First-principles data

triclinic Pt2BaAs2 (P-1), ISPIN = 1 by r2SCAN → E_f -0.9 eV/atom
orthorhombic Ca3SiBr2 (Immm) by r2SCAN → E_f -1.4 eV/atom
orthorhombic Zn2CaO3 (Imm2) by r2SCAN → E_f -2.1 eV/atom
NaSnSbTe3 (P3m1) by r2SCAN+rVV10 → E_f -0.4 eV/atom
AgCr3O8 (C2/m) by r2SCAN+U → E_f -1.6 eV/atom
orthorhombic VCrMgO4 (Imma) by HSE06 → E_f -2.7 eV/atom
tetragonal In2ZnSiN4 (I-42m) by r2SCAN → E_f -0.5 eV/atom
Sr2Cu(SeO3)2Cl2 (P21/c) by r2SCAN → E_f -1.8 eV/atom
rhombohedral Ba2BN2Br (R-3m) by r2SCAN → E_f -1.6 eV/atom
rhombohedral Al2Ir3Ti3 (R3m) by r2SCAN → E_f -1.0 eV/atom
tetragonal Co2BaGe2 (I4/mmm) by r2SCAN → E_f -0.3 eV/atom
tetragonal Ga3Mn5 (P4/mmm) by r2SCAN → E_f -0.2 eV/atom
monoclinic Ge3Se4 (P21/c) by optB86b-vdW → E_f -0.2 eV/atom
orthorhombic Sc2Sr2O5 (Ima2) by r2SCAN → E_f -3.5 eV/atom
cubic VSrO3 (Pm-3m) by r2SCAN+U → E_f -2.9 eV/atom
orthorhombic Al2Ag10Sr (Immm) by r2SCAN → E_f -0.1 eV/atom
monoclinic NiZr2As (P21/m) by r2SCAN → E_f -0.9 eV/atom
Hg2PI (Pmma) by HSE06+D3 → E_f -0.2 eV/atom
FeNi7 (Fm-3m) by r2SCAN → E_f -0.1 eV/atom
YIn2Pb (P4/mmm) by r2SCAN → E_f -0.5 eV/atom
beta1-NiZn (P4/mmm) by r2SCAN → E_f -0.3 eV/atom
monoclinic V3Se4 (C2/m) by r2SCAN → E_f -1.1 eV/atom
Bi2MgTiO6 (R3) by r2SCAN → E_f -2.3 eV/atom
rhombohedral Pd3S8 (R-3) by r2SCAN → E_f -0.2 eV/atom